First-principles data

r²SCAN gives Na₃HF₂ [#71] a hole mass (along a) of 1.2 m_e and a hole mass (along b) of 43 m_e.

HSE predicts that CaTi₄O₈ [#2] has a sizes of the largest moments within atomic spheres (Ti) of 0.66 μB.

r²SCAN+U predicts that NaSr₃CoO₆ [#167] has an energy above hull of 13 meV/atom and a density of 4.97 g/cm³.

r²SCAN gives Pr₂SnS₅ [#55] an elastic constant (C44) of 56.6 GPa, an elastic constant (C55) of 49.8 GPa and an elastic constant (C66) of 18.7 GPa.

r²SCAN gives Rb2TlCuF6 [Fm-3m] a calculated band gap of 0.00 eV.

r²SCAN predicts that NbCrFe [#74] has a bulk modulus of 189 GPa.

r²SCAN predicts that Sc₆ZrSn [#123] has a log moment slope with log volume of 0.94 and a hydrostatic bulk modulus of 62.6 GPa.

r²SCAN gives HfNi4Pd [F-43m] a volume of 12.6 Å³/atom.